Calculated properties

oxygen vacancy near the a-HfO2/a-In2O3 interface (6.5 Å into the amorphous In2O3 from interface 1) was studied in r²SCAN (remark: one site in one model; shallow levels aren't counted; a lower structure may be missing), where its stable charge across the gap of amorphous In2O3 equals 2 e.